Simulation summary

According to GGA-PBEsol, the (110) surface of TaWMo2 (Fm-3m) (9.0 Å film) has an electron work function of 4.7 eV.
In experiments on ZrC (Fm-3m), the work function is 3.8 eV. According to optB86b-vdW, the (110) surface of rock-salt ZrC (Fm-3m) (5.0 Å thick film) has an electron work function of 3.7 eV.
According to r²SCAN, a (110) film of Mo (about 9 Å thick) has an electron work function of 4.6 eV.
According to GGA-PBE, the (100) surface of monoclinic Au9HgSn2 (C2) (8.8 Å thick film) has an electron work function of 4.5 eV.
According to GGA-PBE, the (11-20) surface of rhombohedral CoCuSi4 (R-3m) (7.7 Å thick film) has an electron work function of 4.6 eV.
At the r²SCAN level, a 2D sheet of ordered VCl1.5Br1.5 (remark: doubtful: the cells may differ in a second way, such as a distortion that only some of them made, so their differences needn't come from the stated change) shows an electron work function of 6.2 eV.
When Al (Fm-3m) is measured, the work function is 4.1 eV (gate electrode metal). According to GGA-PBEsol, the (0001) surface of dhcp Al (P63/mmc) (4.7 Å thick film) has an electron work function of 4.3 eV.
At the PW91 level, the (10-10) surface of CrTaC2 (R-3m) (3.6 Å film) shows an electron work function of 4.0 eV.
As measured, Pd (Fm-3m) has a work function of 4.99 eV (Richardson value, thermionic emission). At the r²SCAN+SOC level, the (001) surface of Pd (Fm-3m) (13.7 Å film) shows an electron work function of 5.1 eV.
According to LDA, the (001) surface of triclinic PdBiSb (P-1) (12.6 Å thick film) has an electron work function of 4.2 eV.
According to GGA-PBE, the (100) surface of orthorhombic HfZrN (Pmn21) (4.9 Å thick film) has an electron work function of 3.4 eV.
According to r²SCAN+rVV10, the (100) surface of tetragonal Re3Ir (I4/mmm) (3.9 Å thick film) has an electron work function of 4.8 eV.
According to LDA, a substitutional chlorine impurity at the bromine site in a sheet of ordered YCI0.5Br0.5 (1-in-4 replacement) (remark: doubtful) has an electron work function of 4.6 eV.
At the GGA-PBE level, the (101) surface of tetragonal PdPb2 (I4/mcm) (11.3 Å thick film) shows an electron work function of 4.0 eV.
At the GGA-PBE level, a neutral antimony-on-germanium antisite defect in a sheet of GeSb2Te4 (simulation box of 28 atoms) (remark: doubtful) shows an electron work function of 4.0 eV.
As measured, Ag (Fm-3m) has a work function of 4.3 eV (approximate). At the GGA-PBE level, the (0001) surface of 2H-Ag (4.8 Å thick film) shows an electron work function of 4.5 eV.
At the LDA level, the (010) surface of orthorhombic TaW3Si8 (Cmmm) (3.9 Å thick film) shows an electron work function of 4.6 eV.
According to GGA-PBE, a (001)-cut slab of Sr2FeO4 (thickness: approx. 12 Å, indexing: ordered cell, substitution: Cd for outermost Sr) has an electron work function of 4.5 eV.
According to PBE+D3(BJ), a sheet of GeSSe (P3m1) (3 layers) (remark: doubtful) has an electron work function of 6.0 eV.
At the GGA-PBE level, a (111) film of Ta (about 10 Å thick, with Ti for the outermost Ta) shows an electron work function of 3.4 eV.
At the GGA-PBEsol level, a (001)-cut slab of NiSi (slab thickness of about 11 Å) shows an electron work function of 4.5 eV.
According to r²SCAN, a (010) film of FeNiB2 (about 7 Å thick (on the ordered crystal's own axes), with Pd for the outermost Fe) (remark: doubtful) has an electron work function of 4.9 eV.
At the GGA-PBE level, the (110) surface of B2 RhAl (12.7 Å thick film) shows an electron work function of 4.9 eV.
At the LDA level, the (100) surface of HfNb3Ti2C6 (C2/m) (6.6 Å film) shows an electron work function of 4.1 eV.
At the r²SCAN level, the (100) surface of orthorhombic TiPtSi2 (Pmn21) (6.0 Å thick film) shows an electron work function of 4.6 eV.
At the GGA-PBE level, the (110) surface of orthorhombic Nb3MoCo2 (Fmm2) (8.5 Å thick film) shows an electron work function of 3.8 eV.
According to GGA-PBE, a (010)-cut slab of TiSi (~8 Å thick, outermost Ti replaced by Zr) has an electron work function of 3.3 eV.
According to AM05, a (001)-cut slab of CuAuSn (~13 Å thick, outermost Sn replaced by Sb) has an electron work function of 4.5 eV.
According to GGA-PBE, a (010)-cut slab of TiGeSi (film thickness ~9 Å, plane indexed on the ordered lattice) has an electron work function of 3.9 eV.
Experimentally, Te (hexagonal, P3121) has a work function of 4.95 eV. According to HSE, the (0001) surface of trigonal Te (P3121) (15.9 Å film) has an electron work function of 4.6 eV.
At the r²SCAN level, the (010) surface of orthorhombic ordered Ta0.5Nb0.5As0.5P0.5 (Imm2) (8.5 Å thick film) shows an electron work function of 4.7 eV.
At the LDA level, a (100)-cut slab of WP (slab thickness of about 11 Å) shows an electron work function of 5.2 eV.